the reaction HfHCpCl2* → HfCpCl2* + H* on Hf/N-terminated HfN(100) was studied in RPBE//rev-vdW-DF2 (remark: this method puts whole depositions too far uphill), where its ΔE_rxn (species adsorbed separately) equals 0.59 eV.
Within optB88-vdW//rev-vdW-DF2, the fragmentation of adsorbed SiH3Cl into adsorbed SiH2Cl and one hydrogen adatom on the Si-terminated (112) face of tetragonal WSi2 with silicon predeposited at an areal density of 9.6 atoms/nm² (1.24 nm² surface supercell) (remark: not checked against measurements; the surface itself rearranges) is found to have a ΔE_rxn (species adsorbed separately) of -0.47 eV.
The reaction Si-H + CH3OH → Si-OCH3 + H2 of one molecule with one Si-H bond in hydrogenated amorphous silicon carbide (SiC:H) with 42% H (modelled as Si40C44H60) (at one 1.49 Å bond picked as typical, with the attacked Si bonded to 1 H and 3 C, and the leaving H to 1 Si) was studied in r2SCAN on r2SCAN+rVV10 geometries (remark: the same calculation in r2SCAN+rVV10 missed its lab check on reaction energies; the glass is a bond-switching model), where its E_products − E_reactants (free molecule and empty glass as reactants, byproduct removed to the gas phase) equals -0.15 eV.
Within optB88-vdW//rev-vdW-DF2, the fragmentation Ta(CH3O)4(NH2)(a) → Ta(CH3O)3(NH2)(a) + CH3O(a) on (10-11)-oriented ε-TaN with nitrogen termination (remark: this method puts whole depositions too far uphill; a bond is so stretched that an adsorbate may be little more than its pieces) is found to have a ΔE_rxn (species adsorbed separately) of -1.33 eV.
the reaction Ru(Me-amd)2(CO)2* + O* → Ru(Me-amd)2(CO)* + CO2* on Ru(0001) (Me-amd: N,N'-dimethylacetamidinate) was studied in RPBE//rev-vdW-DF2 (remark: this method puts whole depositions too far uphill), where its ΔE_rxn (species adsorbed separately) equals 1.20 eV.
*Zr(CH3O)(CH3) decomposition to *Zr(CH3O) + *CH3 over the Si-terminated (021) facet of ZrSi2 (lattice constants c < a < b) was studied in r2SCAN+rVV10//rev-vdW-DF2 (remark: this method puts whole depositions too far uphill), where its ΔE_rxn (species adsorbed separately) equals -0.86 eV.
Within optB88-vdW//rev-vdW-DF2, the reaction Al(C2H5)F* → Al(C2H5)* + F* on Al/Ru-terminated RuAl(110) (remark: this method puts whole depositions too far uphill) is found to have a ΔE_rxn (species adsorbed separately) of 0.50 eV.
Within HSE06-D3(BJ)//r2SCAN+rVV10, the etch step *GaCl + *N + HF(g) + HF(g) → *GaCl-F + *N-H + HF(g), where F is shared with Ga and Ga (HF splitting its H-F bond over GaCl and N, with a second HF as the proton's relay) on 3/4-ML Cl-covered GaN(0001) (ML = one Cl per top Ga) (initial N site coordination: 4 Ga at 1.93/1.94/1.95/1.98 Å, A_cell = 1.05 nm²) (remark: not checked against measurements; other bonds change too; the polar slab has an unscreened field; the product isn't quite the equation's) is found to have a ΔE_rxn (separated reactants → separated products) of 0.76 eV and a reaction energy to the adsorbed products, referenced to the separated reactants, excluding desorption of 0.74 eV.
The reaction O-H* + O-Ti(OMe)3* → (O)2Ti(OMe)2* + MeOH (later ligand exchange; following O-H* + Ti(OMe)4 → O-Ti(OMe)3* + MeOH; the grafted Ti is bonded to one O and one OH of the surface) on hydroxylated anatase TiO2(001), with 4.7 terminal OH per nm² (1.28 nm² cell) was studied in HSE06-D3(BJ)//r2SCAN+rVV10 (remark: not checked against measurements), where its reaction energy to infinitely separated products (best site among those sampled) equals 0.68 eV.
the reaction Ir(EtCp)* → Ir* + (EtCp)* on Ir(100) was studied in r2SCAN+rVV10//rev-vdW-DF2 (remark: this method puts whole depositions too far uphill), where its ΔE_rxn (species adsorbed separately) equals 0.00 eV.
The reaction Si-O + H2S → Si-SH + H-O of one molecule with one Si-O bond in fluorinated silica glass (SiOF) at 7 at.% F (simulated as Si36F8O68) (one Si–O–Si linkage of 122° picked for low TS energy, reacting bond 1.62 Å, with 1 F and 3 O on the attacked Si and 2 Si on the leaving O) was studied in r2SCAN on r2SCAN+rVV10 geometries (remark: the same calculation in r2SCAN+rVV10 missed its lab check on reaction energies; the glass is a bond-switching model), where its energy of reaction from the separated gas molecule and glass, negative when energetically favored equals 0.97 eV.
Within HSE06-D3(BJ)//r2SCAN+rVV10, the etch step (*P)2(*PH)GaCl → the surface without it + GaCl(g) (GaCl leaving; once the site has reacted with 1 HCl) on bare GaP(110) (1.25 nm² cell) (remark: not checked against measurements; it's only for a move to another site) is found to have a surface reaction energy before product desorption of 2.10 eV.
the reaction SiHF2* → SiHF* + F* on Pt(111) was studied in optB88-vdW//rev-vdW-DF2 (remark: not checked against measurements), where its ΔE_rxn (species adsorbed separately) equals 1.56 eV.
Within HSE06-D3(BJ)//r2SCAN+rVV10, the reaction O-ZrCl3* + H2O → O-ZrCl2(OH)* + HCl (co-reactant's ligand exchange; following O-H* + ZrCl4 → O-ZrCl3* + HCl; the grafted Zr is bonded to one O and one OH of the surface) on OH-terminated amorphous HfO2 (6.7 OH nm⁻²) (1.19 nm² surface cell) (remark: not checked against measurements; one patch of a glass that a learned potential made) is found to have a ΔE_rxn (separated reactants → separated products) of 0.46 eV, an E(separated products) − E(separated reactants) at the best site found of 0.12 eV, a ΔE_rxn from separated reactants to products still adsorbed on the surface of 0.02 eV and an energy change on desorption of the product molecule (adsorbed → gas) of 0.44 eV.
The reaction Hf-O + H2S → Hf-SH + H-O of one molecule with one Hf-O bond in amorphous phase of HfSiO4 (lowest among the bonds of this kind examined) was studied in PBE0-D3(BJ) on r2SCAN+rVV10 geometries (remark: the same calculation in r2SCAN+rVV10 missed its lab check on reaction energies; a learned potential made the glass; the search is unsure in glasses with a metal; the attacked bond doesn't fully break), where its energy of reaction from the separated gas molecule and glass, negative when energetically favored equals -1.23 eV.
Within r2SCAN+rVV10//rev-vdW-DF2, the surface reaction in which Rh(cod)(Cp)* splits into Rh(cyclo[CH2CH2CHCHCH2CHCHCH])(Cp)* and H* on a Rh(100) slab (cod: 1,5-cyclooctadiene) (remark: this method puts whole depositions too far uphill; an adsorbate's ring lies on the surface, and has nearly left its metal) is found to have a ΔE_rxn (species adsorbed separately) of -2.11 eV.
the reaction Co(CO)3(NO)* → Co(CO)3* + NO* on Co/Si-terminated CoSi2(110) was studied in optB88-vdW//rev-vdW-DF2 (remark: this method puts whole depositions too far uphill; a bond is so stretched that an adsorbate may be little more than its pieces; a ligand is bound by another atom than usual), where its ΔE_rxn (species adsorbed separately) equals -0.39 eV.
Within PBE0-D3(BJ) on r2SCAN+rVV10 geometries, the reaction Ge-Se + NH3 → Ge-NH2 + H-Se of one molecule with one Ge-Se bond in amorphous phase of GeSe (one site picked for a low-lying product, d(Ge–Se) = 2.51 Å, ∠Ge–Se–Ge = 101°, attacked Ge bound to 3 Se, leaving Se to 2 Ge) (remark: the same calculation in r2SCAN+rVV10 missed its lab check on reaction energies; a learned potential made the glass; other bonds change too; the attacked bond doesn't fully break) is found to have an energy of reaction from the separated gas molecule and glass, negative when energetically favored of 0.76 eV.
Within rev-vdW-DF2//r2SCAN+rVV10, the reaction Ga(CH3)2* + H* → GaCH3* + CH4(g) (elimination from an adsorbed fragment; the group's CH3 leaves with the other site's H) at neighbouring atoms of two dimers in one row (Ge-Ga(CH3)2 and Ge-H) on otherwise hydrogen-terminated Si(001)-2×1 surface (2.36 nm² surface cell) (remark: not checked against measurements) is found to have a reaction energy to the separated products of 0.02 eV, a reaction energy with the products still adsorbed of -0.09 eV and an energy change on desorption of the product molecule (adsorbed → gas) of 0.12 eV.
the elementary step C5H6* → C5H5* + H* on the Si/Ti-terminated (0001) surface of Ti5Si3 was studied in r2SCAN+rVV10//rev-vdW-DF2 (remark: not checked against measurements; run without spin, with rev-vdW-DF2's change with spin added; the program warned about an electronic state), where its ΔE_rxn (species adsorbed separately) equals -1.42 eV.
the reaction C2* → 2 C* on Al/Cu-terminated θ-CuAl2(101) was studied in RPBE//rev-vdW-DF2 (remark: not checked against measurements; the surface itself rearranges), where its ΔE_rxn (species adsorbed separately) equals 0.11 eV.
Within rev-vdW-DF2, the reaction Me-amd* → CH3NC(CH3)NCH2* + H* on Al-terminated NiAl(100) (Me-amd: N,N'-dimethylacetamidinate) (remark: not checked against measurements) is found to have a ΔE_rxn (species adsorbed separately) of -0.22 eV.
Within HSE06-D3(BJ)//r2SCAN+rVV10 with a ωB97M-V cluster correction, the etch step Cl(g) → Cl (on the site's own Si), with the surface's Si-Si parted (the first reaction of Cl• near the Si-Si dimer bond of (*Si)2(*SiF)SiF) on Si(100)-(2×1), with one F on each dimer atom (1.18 nm² cell) (remark: not checked against measurements; the path was followed in a higher electronic state; without the halogen atom's spin-orbit coupling) is found to have a ΔE from the separated reactants to the product of -1.79 eV.
The etch step *PdBr + *Br → PdBr2(g) (the Pd is an adatom, and takes Br from the terrace) on Pd(111) with 3.8 Br/nm² on the terrace (surface unit cell of 1.05 nm²) was studied in RPBE//r2SCAN+rVV10 (remark: not checked against measurements; its electronic state is in doubt), where its surface reaction energy before product desorption equals -0.35 eV and its energy change to the adsorbed product in its lowest-energy binding mode found equals -0.45 eV.
The reaction SH* → S* + H* (decomposition of an adsorbed fragment; the group's H moves to a surface P atom that is three or more bonds from its site, and its S atom bonds to a surface In atom that is two bonds from its site) at two bonded surface atoms (In-SH and P-H) on otherwise uncovered (110) surface of InP (surface cell area 1.47 nm²) was studied in ωB97M-V//r2SCAN+rVV10 (remark: not checked against measurements), where its reaction energy equals 0.66 eV and its ΔE_rxn, product at the best site found equals 0.52 eV.
The reaction Zr-O + NH3 → Zr-NH2 + H-O of one molecule with one Zr-O bond in amorphous phase of ZrSiO4 (lowest among the bonds of this kind examined) was studied in rev-vdW-DF2 on r2SCAN+rVV10 geometries (remark: the same calculation in r2SCAN+rVV10 missed its lab check on reaction energies; a learned potential made the glass; the search is unsure in glasses with a metal; the attacked bond doesn't fully break), where its energy of reaction from the separated gas molecule and glass, negative when energetically favored equals -0.52 eV.
Within r2SCAN+rVV10//rev-vdW-DF2, the reaction Al(CH3)2Cl* + ZrBr4* → Al(CH3)2BrCl* + ZrBr3* on D0₂₃-structured ZrAl3(110) with Al termination (remark: this method puts whole depositions too far uphill) is found to have a ΔE_rxn (species adsorbed separately) of 0.98 eV.
the reaction Ti(CH2)* → Ti* + CH2* on Si/Ti-terminated C54-TiSi2(131) (axes a < b < c) was studied in RPBE//rev-vdW-DF2 (remark: this method puts whole depositions too far uphill), where its ΔE_rxn (species adsorbed separately) equals -0.06 eV.
The reaction Br* + H* → HBr (ligand's removal by adsorbed hydrogen; following HBr → Br* + H*) on bare Co(0001) (0.84 nm² cell) was studied in rev-vdW-DF2//r2SCAN+rVV10 (remark: not checked against measurements), where its reaction energy to the separated products equals 2.25 eV, its ΔE_rxn (adsorbed products, before desorption) equals 1.95 eV and its energy needed to release the adsorbed product into the gas phase equals 0.30 eV.
the reaction Mo((CH3)3CN)2(N(CH3)2)2* → Mo(CH3C(CH2)(CH3)N)((CH3)3CN)(N(CH3)2)2* + H* on Si-terminated Mo5Si3(110) was studied in rev-vdW-DF2 (remark: this method puts whole depositions too far uphill), where its ΔE_rxn (species adsorbed separately) equals -0.40 eV.
Within rev-vdW-DF2, the reaction Ti(CH3CH(CH3)O)2N* → Ti(CH3CH(CH3)O)N* + CH3CH(CH3)O* on N/Ti-terminated TiN(100) (remark: this method puts whole depositions too far uphill) is found to have a ΔE_rxn (species adsorbed separately) of 1.47 eV.
H loss from SiH3Cl* to give SiH2Cl* and H* on the Si-terminated (110) facet of Mo3Si already carrying 8.9 Cl adatoms per nm² (1.35 nm² surface supercell) was studied in RPBE//rev-vdW-DF2 (remark: not checked against measurements), where its ΔE_rxn (species adsorbed separately) equals 1.66 eV.